Calculated properties

r²SCAN gives the recoil ejection of HfF5 from the surface of rearranged form of amorphous HfO2 with F, then modified (added HF: 6.7 per nm²) (kick along the outward normal to the entire HfF5 group with the ligands it shares with neighbours, 2 Hf–F and 3 F–Hf surface bonds, Hf 1.62 Å beneath the top atom, cell area 1.19 nm², 0 K) (remark: not checked against measurements; a learned potential made the glass) an E_removal (neutral HfF5 to infinite separation, unrelaxed) of 12.71 eV.